Calculated properties

crystal  system  method  remark  ΔE_vac relative to the adsorbate-free surface [eV]
low-cristobalite SiO2(101) covered with OCH3 at an areal density of 4.9 nm⁻²  reacted H2O (split into CH4O (with CH3 from the slab, with no bond to the surface) and H (on O)), coverage 0.61 per nm²  r2SCAN on r2SCAN+rVV10 geometries  other products may be lower  0.09